trigonal Al$_2$InP$_2$As (11$\bar{2}$0) [P3m1], 10.0 Å thick film by DFT (PBEsol) => ionization potential 5.44 eV